According to r²SCAN, an isolated Si impurity in ScCo3C in Pm-3m (remark: it replaces Sc) has a heat of solution at saturation of 1.84 eV and a change of volume of -8.2 Å³ per solute atom.
At the PBE0 level, Mg on Hf's site next to interstitial H in HfZrO4 in Pc (an ordered alloy) (remark: the host may rearrange around Mg_Hf–H_i(+1); the host may rearrange around Mg_Hf(0)) shows a binding energy (positive if they attract) (Mg_Hf(0) + H_i(+1) → Mg_Hf–H_i(+1)) of 0.85 eV.
At the HSE level, the (110) surface of Cd4TeSeS2 in I-42m (ending in Cd2TeSe over Cd, from the bulk band edges) shows an electron affinity of 4.7 eV.
According to r2SCAN+rVV10 with HSE06 band edges, antisite Si on the Ge sublattice in Hg2GeSiAs4 in I-4 (under the most favorable growth conditions for the defect) has a formation energy with Fermi level at valence band top (charge 0) of -0.02 eV.
At the r²SCAN level, the (100) surface of Cu7Al in Fm-3m (ending in Cu3Al over 4 Cu) shows a work function of 4.5 eV.
At the r2SCAN+rVV10 level, a (010)-oriented surface of BaCaMgSbAs in Cmc2_1 (terminated by Ba over Sb) shows a filled surface states above valence top of 0.12 eV and a tensile surface stress averaged over directions of 0.4 N/m.
According to r²SCAN, F hopping between interstitial positions in β-gallium(III) oxide (q=+1) (remark: The lowest form's or the saddle's largest moves, in the smaller cell and then in HSE06, add up to over 0.8 Å, so HSE06's value is less sure; At the highest saddle the closed shell isn't the lowest electronic state; this method missed its lab check) has a migration barrier (along [0 1 0]) of 1.40 eV.
At the r²SCAN level, a (100)-oriented surface of Ca3Ti2O7 in Cmc2_1 (terminated by O over Ca) shows a surface energy of 0.9 J/m².